Computed values

Q: What does r2SCAN give for a neutral missing oxygen atom (site 1 of 2) in MgIn2HfO6 in R3 (40-atom cell)?
A: The theoretical maximum gap around the Fermi energy is 2.387 eV and the theoretical ε(lowest unoccupied) − ε(highest occupied) is 2.387 eV.

Q: What does rev-vdW-DF2 give for a sheet of Hf2PtSe3Te3 in Cm (2 layers) (remark: doubtful: the cells may differ in a second way, such as a distortion that only some of them made, so their differences needn't come from the stated change)?
A: The theoretical bandgap is 0.33 eV.

Q: What does r²SCAN+rVV10 give for InSnGaF6 in P3 (remark: doubtful)?
A: The E_form is -2.49 eV atom⁻¹.

Q: What does HSE06 give for an Ag2HgSiSeTe3(010) slab in Cm (13.1 Å film)?
A: The theoretical E_g^dir is 1.590 eV.

Task: estimate the r2SCAN result for substitutional magnesium on the copper site (site 2 of 2) in famatinite (Cu3SbS4) (1 in 12).
Answer: electronic density of states near the Fermi level (within about 0.4 eV) 0.278 states/eV per atom

Q: What does PBE0@PBE give for AlInO3 in C2/m?
A: The theoretical bandgap is 5.01 eV.

Task: estimate the PET-MAD-S 1.6 (machine-learned potential) result for Y5AgSeS3 in Cm.
Answer: modulus of rigidity (Hill average) 33.37 GPa, aggregate Young's modulus Y (VRH) 87.70 GPa, highest phonon frequency at q = 0 for the cell used in the calculation 270.4 1/cm, formation energy referenced to the C2/m phases of Y5AgSe4 and Y5AgS4 2.660 meV/atom, ν_H 0.314 and polycrystalline longitudinal sound velocity 4.818 km s⁻¹

Q: What does PBEsol give for Ga4B2N4AsP in Cm?
A: The modulus of rigidity (Hill average) is 104.8 GPa, the aggregate Young's modulus Y (VRH) is 260.0 GPa, the highest phonon frequency at q = 0 for the cell used in the calculation is 838.2 1/cm, the formation energy referenced to the Imm2 phases of Ga2BN2P and Ga2BN2As is 1.562 meV/atom, the ν_H is 0.241 and the empirical Vickers hardness estimate is 15.82 GPa.

Task: estimate the r²SCAN-L result for ScHfZn2 in Fm-3m.
Answer: electronic density of states near the Fermi level (within about 0.2 eV) 0.854 states/eV per atom and mean carrier speed at the Fermi energy 2.625 10⁵ m/s

Task: estimate the PBEsol result for Ni7GaAs2 in I4/mmm.
Answer: frequency of the lowest Γ-point optical mode (negative values denote imaginary frequencies) 105.2 1/cm

Q: What does r2SCAN give for a ScRhPtIn(100) slab in I-4m2 (10.7 Å film)?
A: The surface formation energy is 1.56 J m⁻².

Task: estimate the HSEsol result for Sc3Zn7Ga2 in C2/m.
Answer: electronic density of states near the Fermi level (within about 0.4 eV) 0.477 states/eV per atom

Q: What does vdW-DF-cx give for Hf4TaSe10 in P-1?
A: The electronic density of states near the Fermi level (within about 0.4 eV) is 0.282 states/eV per atom.

Q: What does BEEF-vdW give for NdNi2P2 in I4/mmm?
A: The electronic density of states near the Fermi level (within about 0.4 eV) is 1.277 states/eV per atom, the spin polarization ratio near the Fermi energy is 63.30 % and the max. atomic spin moment m_s is 3.075 μB.

Task: estimate the PBEsol result for a neutral missing phosphorus atom (site 3 of 5) in Ba2P7Br in P2_1/m (40-atom cell, from the pure elements).
Answer: ΔE_f 2.35 eV

Task: estimate the r2SCAN result for substitutional tantalum on the tungsten site in WTi2SiC4 in P3m1 (1 in 4).
Answer: ΔE_sub -1.46 eV

Q: What does r2SCAN give for Si substituting for Ge (next to 1 Ge and 4 Rh) in Y2IrRh3Ge4 in C222 (1 in 12)?
A: The electronic density of states near the Fermi level (within about 0.4 eV) is 0.434 states/eV per atom.

Task: estimate the r²SCAN+SOC result for the (10-10) surface of TaMoSi in P-62m (6.0 Å film).
Answer: electronic density of states near the Fermi level (within about 0.2 eV) 0.592 states/eV per atom

Task: estimate the HSE06 result for a MgPt5Ag2(100) slab in I4/mmm (7.9 Å film).
Answer: electronic density of states near the Fermi level (within about 0.2 eV) 0.443 states/eV per atom

Q: What does HSE06 give for substitutional bromine on the sulfur site (site 1 of 3) in Cd5ZnS6 in P31m (1 in 18) (remark: doubtful: it includes the strain energy of another functional's geometry)?
A: The ΔE_sub is 1.21 eV.

Task: estimate the PBEsol result for a neutral N vacancy (site 3 of 4) in HfZr2N2O3 in Cm (32-atom cell, from the pure elements).
Answer: ΔE_f 4.34 eV

Q: What does HSE03 give for a neutral Rh vacancy (site 1 of 2) in Rh2Pt in Pnma (24-atom cell)?
A: The electronic density of states near the Fermi level (within about 0.4 eV) is 1.140 states/eV per atom.

Task: estimate the PET-MAD-S 1.6 (machine-learned potential) result for Ca2Ag7AuP4 in Pm (remark: doubtful: the cell and its end members may not have kept one structure).
Answer: formation energy referenced to the P42/mnm phases of CaAg4P2 and CaAu4P2 -0.928 meV/atom

Task: estimate the HSE06 result for a ZrPtSi2(001) slab in Cmcm (9.8 Å film) (remark: doubtful: it includes the strain energy of another functional's geometry).
Answer: surface formation energy 1.67 J m⁻²